{"formula": "(0001)-oriented Pd₃NiSb₈ surface", "sg": "R-3, No. 148", "case": "11.1 Å thick film", "xc": "DFT-HSE06", "calculated bandgap energy [eV]": 0.00}
{"formula": "Ti₃C₂N", "sg": "Immm, No. 71", "xc": "DFT-PBEsol", "calculated bandgap energy [eV]": 0.00}
{"formula": "Ti₃MoAlCo", "sg": "Amm2, No. 38", "xc": "DFT-PBEsol", "calculated bandgap energy [eV]": 0.00}
{"formula": "Bi₂AsTe", "sg": "R-3m, No. 166", "xc": "DFT-HSE06", "calculated bandgap energy [eV]": 0.00}